DFT results

formula & space group & functional & elastic constant C44 [GPa] \\
\hline
tetragonal Ti$_2$TaNbRu$_4$ & P4/mmm, No. 123 & PET-OMat-S (machine-learned potential) & 79.35 \\